{"compound": "ordered Ta0.5Nb0.5Mo5", "space_group": "C2/m", "method": "PET-MAD-S 1.6 (machine-learned potential)", "energy of formation [eV per atom]": -0.06}